- (11-20) hexagonal Pt1 Sr1 Zn1 surface [P6_3/mmc, #194], 6.5 Å thick film: AM05 surface energy σ 1.19 J/m2
- (001) monoclinic Co4 Ga3 Hf2 surface [C2/m, #12], 7.8 Å thick film: PET-OMat-S (machine-learned potential) surface energy σ 1.13 J/m2
- (001) tetragonal Sn1 Ti2 surface [I4/mmm, #139], 13.5 Å thick film: MACE-MPA-0 (machine-learned potential) surface energy σ 2.26 J/m2
- (010) monoclinic Fe1 Sb1 Se1 surface [P2_1/c, #14], 12.1 Å thick film: r2SCAN surface energy σ 0.98 J/m2